First-principles data

Interstitial B in 4H-SiC (space group P63mc) (4H polytype, charge +3, no free-carrier scattering, averaged over directions) was studied in r2SCAN + T-matrix and Boltzmann transport (remark: this method missed its lab check on dopants that give free carriers; the defect's scattering is probably a little low), where its κ$_{L}$ at 300 K with 1 × 10¹⁷ defects/cm³ equals 428 W m-1 K-1, its phonon thermal conductivity at 300 K and a defect density of 1 × 10¹⁸ cm⁻³ equals 425 W m-1 K-1, its lattice thermal conductivity at 300 K for a defect concentration of 1 × 10¹⁹ cm⁻³ equals 400 W m-1 K-1, its lattice contribution to the thermal conductivity at 300 K with 1 × 10²⁰ defects per cm³ equals 307 W m-1 K-1 and its k$_{L}$ (300 K, defect conc. 1e21 cm⁻³) equals 185 W m-1 K-1.